| Compound | Space group | Method | Calculated minimum direct band gap (G0W0+SOC) [eV] | Calculated G0W0+SOC direct–fundamental gap difference [eV] |
|---|---|---|---|---|
| cubic La3Ga5O12 | #230 | G0W0 from r²SCAN (with r²SCAN's spin-orbit coupling added) | 5.32 | 0.00 |
| tetragonal Si2BP | #122 | G0W0 from r²SCAN | 1.07 | 0.00 |
| orthorhombic ScMoB4 | #55 | G0W0 from r²SCAN (with r²SCAN's spin-orbit coupling added) | 0.56 | 0.18 |
| trigonal W2SiSe2S4 | #164 | G0W0 from r²SCAN (with r²SCAN's spin-orbit coupling added) | 1.77 | 0.41 |
| stishovite (SiO2) | #136 | G0W0 from r²SCAN | 9.14 | 0.00 |
| orthorhombic MgNb2O4 | #60 | G0W0 from r²SCAN (with r²SCAN's spin-orbit coupling added) | 2.37 | 0.11 |
| tetragonal ordered Mg0.5Zn0.5S | #115 | G0W0 from r²SCAN (with r²SCAN's spin-orbit coupling added) | 4.50 | 0.00 |
| Sr3PbSe2S2 | P4/mmm | G0W0 from r²SCAN (with r²SCAN's spin-orbit coupling added) | 1.13 | 0.00 |